W_In near the a-HfO₂/a-In₃GaZn₂O₈ interface (within a-In₃GaZn₂O₈, 0.7 Å beyond interface 2, first shell of 6 O) was studied in r²SCAN (remark: one site in one model; shallow levels aren't counted; includes a wider rearrangement of the stack), where its Fermi-level-independent charge state in the band gap of amorphous In₃GaZn₂O₈ equals 3 e.